Computed values

DFT-r2SCAN predicts that CoFe₆Rh [No. 123] has an interband contribution to ε2 at 0.5 eV of 69, an interband contribution to ε2 at 0.75 eV of 44, an interband contribution to ε2 at 1 eV of 31, an interband contribution to ε2 at 1.25 eV of 28, an interband contribution to ε2 at 1.5 eV of 26 and an interband contribution to ε2 at 2 eV of 23.
r2SCAN+U gives BiFeO₄ [No. 65] a magnetic moment per atom of 0.00 Bohr magnetons per atom.
DFT-r2SCAN gives La2Ni9Si [Cmmm] a Bader partial charge averaged over La sites of 1.43 e, a Bader partial charge averaged over Ni sites of -0.32 e and a Bader partial charge averaged over Si sites of -0.01 e.
DFT-r2SCAN predicts that Ba₂PdSn₆ [No. 164] has an unscreened Drude plasma energy of 3.80 eV, a lowest principal unscreened plasma frequency of 3.23 eV, a lowest bulk plasmon energy of 11.46 eV, a localized surface plasmon resonance quality factor −ε1/ε2 at 633 nm of 0.16, a solar-weighted absorptance of an optically thick sample of 39 % and a daylight transmittance of a 10 nm film of 23 %.
r2SCAN shifted to the HSE06 gap+SOC gives Cs₂NaSb₂Tl [No. 72] a refractive index n (λ → ∞) of 3.08, an optical permittivity ε_opt of 9.49, a refractive index at 589 nm of 3.17, a long-wavelength birefringence of 0.374, a Δn(589 nm) of 0.801 and a direct optical absorption onset E_onset at 1 μm⁻¹ of 1.02 eV.
r2SCAN+rVV10 shifted to the HSE06 gap predicts that Rb2LiInAs2 [Ibam] has a refractive index along the a axis at 589 nm of 3.13, a n (E ∥ b, λ = 589 nm) of 3.16 and an index of refraction along c at a wavelength of 589 nm of 3.31.
r2SCAN shifted to the HSE06 gap gives Ba₄O₉Ta₂ [No. 165] a refractive index for 589 nm light polarised normal to the c axis of 1.99 and an index of refraction along c at a wavelength of 589 nm of 1.92.
DFT-r2SCAN gives Ba2MgPd3Sn4 [P-4m2] a bulk modulus of 65 GPa.